33R-SiC, uniaxial [0001] strain of -1.6% | PET-OMAD-S+D3(BJ) (machine-learned potential) | E(ε) − E(0): 4.332 meV/atom | uniaxial stress σ (positive in tension): -8.626 GPa
In2Ga2SSe3 (P3m1, No. 156), -1.5% (0001) biaxial strain | DFT (LDA) | E(ε) − E(0): 3.792 meV/atom | average of the two in-plane principal stresses (tension taken as positive): -1.652 GPa
wurtzite CdO, -1% (11-20) biaxial strain | DFT-PBEsol | E(ε) − E(0): 0.751 meV/atom | average of the two in-plane principal stresses (tension taken as positive): -0.648 GPa
HfSnSe3Te (Cm, No. 8), +3% (100) biaxial strain | PBE+D3(BJ) (remark: doubtful) | E(ε) − E(0): 12.92 meV/atom
ScAlN2 (C2/m, No. 12), uniaxial [001] strain of -2% | DFT-PBEsol | E(ε) − E(0): 4.856 meV/atom | uniaxial stress σ (positive in tension): -8.033 GPa
LaLuO2S (P3m1, No. 156), -0.75% (0001) biaxial strain | DFT-PBE | E(ε) − E(0): 1.124 meV/atom | average of the two in-plane principal stresses (tension taken as positive): -1.037 GPa
Mg2TiGeO6 (R3, No. 146), +2.4% (0001) biaxial strain | MACE-MPA-0+D3(BJ) (machine-learned potential) | E(ε) − E(0): 14.35 meV/atom | average of the two in-plane principal stresses (tension taken as positive): 9.246 GPa
orthorhombic tridymite (SiO2) (C2221, No. 20), uniaxial [001] strain of -1% | non-SCC DFTB (tight binding) | E(ε) − E(0): 0.167 meV/atom | uniaxial stress σ (positive in tension): -0.387 GPa
RbLuSe2 (R-3m, No. 166), uniaxial [0001] strain of +1.5% | DFT-PBE | E(ε) − E(0): 1.216 meV/atom | uniaxial stress σ (positive in tension): 0.887 GPa
SnSSe (R3m, No. 160), uniaxial [1-100] strain of -0.8% | DFT-PBE | E(ε) − E(0): 0.306 meV/atom | uniaxial stress σ (positive in tension): -0.458 GPa
MgLa2Ge2 (P4/mbm, No. 127), uniaxial [110] strain of -1% | PET-OMat-S (machine-learned potential) | E(ε) − E(0): 0.697 meV/atom | uniaxial stress σ (positive in tension): -0.803 GPa
RbCl (Pm-3m), -0.5% biaxial strain in the (110) plane | DFT-PBE | E(ε) − E(0): 0.161 meV/atom | average of the two in-plane principal stresses (tension taken as positive): -0.162 GPa
Ga4P2AsSb (Cm, No. 8), +0.75% [100]/[010] shear strain | DFT-PBE | E(ε) − E(0): 0.126 meV/atom | shear component of the stress tensor: 0.246 GPa
SrPbZr2O6 (I-42m, No. 121), uniaxial [100] strain of +2% | DFT-PBEsol | E(ε) − E(0): 3.008 meV/atom | uniaxial stress σ (positive in tension): 3.690 GPa
Cd2PI (R3m, No. 160), uniaxial [1-100] strain of +3% | DFT-PBEsol | E(ε) − E(0): 4.078 meV/atom | uniaxial stress σ (positive in tension): 1.504 GPa
ZrAl3-type Pd3Tl, +1.5% biaxial strain in (110), no Poisson relaxation | DFT-PBEsol | E(ε) − E(0): 7.689 meV/atom | average of the two in-plane principal stresses (tension taken as positive): 4.940 GPa